DFT results

## gaseous TiCl3(OMe)⁺, doublet, cation of: trichloro(methoxo)titanium
ωB97X-D3(BJ) results
widest angle at titanium between Ti–Cl and Ti–O bonds: 115 deg